Simulation summary

Crystal; Case; Functional; Remark; Result
the gas-phase ligand exchange GeCl3CH3 + Al(CH3)3 → GeCl2(CH3)2 + Al(CH3)2Cl; -; ωB97X-D3(BJ); -; "distance between the Ge and Cl atoms of the reacting bond in the first reactant 2.13 Å; Mayer bond order (MBO) of the reactive Ge–Cl bond in the first reactant 1.07; first reactant's Hirshfeld charge on germanium 0.43 e; second reactant's reacting Al–C bond length 1.96 Å; Mayer bond order in reactant 2 of the Al–C bond involved in the reaction 1.05; Hirshfeld (stockholder) charge of aluminum in the second reactant 0.59 e"
antipolar orthorhombic (Pbca) HfO₂ doped with 12.5 cat.% Gd, charge-compensated by oxygen vacancies on 3.12% of the O sites; Hf₂₈Gd₄O₆₂ SQS supercell, one configuration, matched to the polar phase's (001) plane at 0% biaxial strain, own lowest-energy orientation; HSE06 on r²SCAN+rVV10 geometries; not checked against measurements; relative energy (polar Pca2_1 film = 0) -0.8 meV per formula unit